Simulation summary

Calculations on Cl on the O site in NaCl-type SrO (1 in 16) with WC (remark: doubtful: the moment doesn't fit the electron count, so bands are partly filled on this k-mesh) yield a M_tot per cell of 0.771 Bohr magnetons and a max. atomic spin moment ms of 0.016 Bohr magnetons. With PBE+D3(BJ), we obtain for Si on the Ga site (site 3 of 4) in Ga₄Se₃S (P3m1) (1 in 16) (remark: doubtful) a M_tot per cell of 0.096 Bohr magnetons and a max. atomic spin moment ms of 0.008 Bohr magnetons. Calculations on a neutral Li interstitial in NaLiNb₂O₆ (R3) (40-atom cell) with DFT (PBEsol) (remark: doubtful) yield a M_tot per cell of 0.013 Bohr magnetons and a max. atomic spin moment ms of 0.002 Bohr magnetons. With PW91, we obtain for a neutral S vacancy (site 4 of 5) in Hf₃ZrS₅Se₃ (Pm) (24-atom cell) (remark: doubtful: the moment doesn't fit the electron count, so bands are partly filled on this k-mesh) a M_tot per cell of 1.533 Bohr magnetons and a max. atomic spin moment ms of 0.223 Bohr magnetons.